DFT results

With r²SCAN+rVV10, we obtain for SrGd2O4(001) (Pnma) on a carbon(110) (Fd-3m) substrate a shortest interatomic distance across the interface of 1.41 Å.